Computed values

YAg6Si2 (space group P4/mmm) by r2SCAN meta-GGA → bulk modulus 103 GPa
HfRh4Si2 (space group Pnma) by r2SCAN meta-GGA → states at the Fermi level per eV per atom of its element (Hf 5d) 0.58, states at the Fermi level per eV per atom of its element (Rh 4d) 0.42, states at the Fermi level per eV per atom of its element (Si 3p) 0.20
Pt5GeP (space group P4/mmm) by r2SCAN meta-GGA (remark: elastically unstable) → density 16.7 g/cm³
SrHf2F11 (space group Ibam) by HSE06 hybrid DFT → calculated gap of one spin 9.27 eV